Calculated properties

At the DFT code (rVV10) level, Mg₂(O₂C–C≡C–CO₂)₂(dabco) shows a binding energy Eb of adsorbed NF₃ of 22.4 kJ mol⁻¹, a density of 0.750 g/cm^3, a largest included sphere diameter of 6.92 angstrom and a diameter of the largest sphere that can pass through the pores of 5.7 angstrom. According to the DFT code (rVV10), Mg2(difluoroterephthalate)(terephthalate)(pyrazine) has a binding energy Eb of adsorbed NF₃ of 24.1 kJ mol⁻¹, a density of 0.674 g/cm^3, a largest included sphere diameter of 9.46 angstrom and a diameter of the largest sphere that can pass through the pores of 7.5 angstrom.